Computed values

Crystal  Space group  Case  Method  Remark  Result
ordered CdSn0.5Si0.5As2  #82  Ta replacing Sn (Ta_Sn), 1-in-4 replacement  hybrid DFT (HSE06)  -  calculated energy separation between the highest filled and lowest empty states 0.606 eV; M_tot per cell 1 μB; largest single-site spin moment (m_max) 0.649 μB
calcium metaniobate  #12  neutral missing Ca atom (V_Ca), 36-atom simulation cell, with respect to the elemental phases  hybrid DFT (HSE06)  doubtful: it includes the strain energy of another functional's geometry  ΔEf 12.74 eV
intermetallic Ti2NbAl3  #65  neutral Al on the Nb site (Al_Nb), 36-atom simulation cell, with respect to the elemental phases  PET-OMAD-S (machine-learned potential)  -  ΔEf 0.04 eV
lead strontium oxide Pb3SrO4  #65  -  MACE-MPA-0 (machine-learned potential)  -  formation energy per atom -1.53 eV/atom
CaPb4SeTe4  #87  -  DFT (PBEsol)  -  orientationally averaged effective hole mass (harmonic average) 0.176 m_e; E_mix (ref. CaPb4Te5 and CaPb4Se5, both I4/m) 9.320 meV per atom
lead cadmium selenide PbCdSe2  #186  (10-10) face, t_film = 11.0 Å  DFT (PBEsol)  -  ionization potential (IP) 5.28 eV
LaLu3O6  Cm  -  MACE-MPA-0 (machine-learned potential)  -  ΘD (elastic) 313.2 K
intermetallic Rh3CoAl4  #123  Pb replacing Al (Pb_Al) (8-fold site), 1-in-16 replacement  PBEsol+DMFT  -  maximum long-time d-shell magnetic moment in the paramagnetic phase 0.321 μB; max. d-shell μ_inst 1.364 μB
magnesium copper gallium sulfide Mg2CuGaS4  #121  Cd replacing Cu (Cd_Cu), 1-in-5 replacement  DFT (r2SCAN)  -  a-axis lattice constant 5.559 Å; c-axis lattice parameter 10.96 Å; ⟨d⟩ from the doped site to its 4 NNs 2.568 Å; relative variation of the volume per atom 2.819 %
B2Ba4N4O  #64  Cs replacing Ba (Cs_Ba) (10-fold site), 1-in-16 replacement  hybrid DFT (HSE06)  -  calculated largest energy gap near the Fermi level 3.933 eV; calculated energy separation between the highest filled and lowest empty states 0.000 eV
Sr4Ca2SSe3Te2  C2/m  -  hybrid DFT (HSE06)  -  D_calc 4.237 g/cm³; nearest-neighbor distance averaged over all atoms 3.027 Å; a-axis lattice constant 19.29 Å; b-axis length 4.457 Å; c-axis lattice parameter 8.950 Å; lattice angle β of the conventional cell 103.3 degrees
intermetallic Fe5Pt2PdNi2  #123  -  hybrid DFT (HSE06)  doubtful: it includes the strain energy of another functional's geometry  formation energy per atom -0.30 eV/atom
AtNTh  #129  -  HSE06+D3(BJ)  -  calculated minimum vertical band gap 3.551 eV; orientationally averaged effective hole mass (harmonic average) 0.404 m_e
intermetallic AgInSn3(001) slab  #12  t_film = 11.6 Å  hybrid DFT (HSE06)  -  density of electronic states g(E) within roughly 0.2 eV on either side of the Fermi level 0.337 states/eV per atom
intermetallic Sc2Pd5Al  #55  -  HSE12  -  density of electronic states g(E) within roughly 0.4 eV on either side of the Fermi level 0.379 states/eV per atom
BCaSi(11-20) slab  #187  t_film = 8.8 Å  DFT (r2SCAN)  -  nearest-neighbor distance averaged over all atoms 2.301 Å; slab thickness d between the centres of the outermost atoms 7.856 Å; closest atom–atom distance 1.951 Å
ordered Cd0.8Zn0.2S  #82  -  SevenNet-0 (machine-learned potential)  -  GH 17.13 GPa; Hill Young's modulus EH 46.65 GPa; C11 74.32 GPa; C12 43.83 GPa; C13 49.58 GPa; C33 69.26 GPa
CrGeO4  #109  -  DFT (r2SCAN)  -  incompressibility 260 GPa
hafnium tantalum carbide Hf2Ta2C3  #2  neutral Ta on the Hf site (Ta_Hf), 35-atom simulation cell, with respect to the elemental phases  rev-vdW-DF2  doubtful: it includes the strain energy of another functional's geometry  ΔEf 0.77 eV
In3GaSb4  I-42m  Pb substituting for Ga, 1 in 4  DFT (r2SCAN)  -  a-axis lattice constant 6.513 Å; c-axis lattice parameter 12.98 Å; ⟨d⟩ from the doped site to its 4 NNs 2.951 Å; relative variation of the volume per atom 2.684 %
tin selenide SnSe5  #12  Si replacing Sn (Si_Sn), 1-in-6 replacement  vdW-DF2  doubtful: it includes the strain energy of another functional's geometry  ΔE_sub 0.25 eV
vanadium cobalt silicide VCo2Si3  #160  Ir replacing Co (Ir_Co) (next to 5 Si and 3 V), 1-in-8 replacement  DFT (r2SCAN)  -  density of electronic states g(E) within roughly 0.4 eV on either side of the Fermi level 0.468 states/eV per atom
lanthanum iron cobalt boride LaFeCoB2  #119  neutral La on the Fe site (La_Fe), cell size N_atoms = 25  DFT (r2SCAN)  -  mean outward relaxation of the nearest neighbours around the defect 0.464 Å; maximum host-atom displacement 0.482 Å
rubidium permanganate(001) slab  #62  t_film = 7.6 Å  DFT (PBEsol)  -  surface energy σ 0.10 J/m²